When monoclinic (P21/c) ZrO2 with Al on 3.12% of the cation sites and Ta on 3.12% of the cation sites (stress-free, one quasi-random Zr30AlTaO64 cell) is calculated with r²SCAN (remark: not checked against measurements), the orientationally averaged ε_∞ is 4.84.
We ran PBEsol on P21/c-phase HfO2 with 3.12% of cation sites La, 3.12% of cation sites Gd and 1.56% of O sites vacant to compensate charge (stress-free, one quasi-random Hf30LaGdO63 cell) (remark: not checked against measurements) and found that its orientationally averaged ε_∞ is 4.92.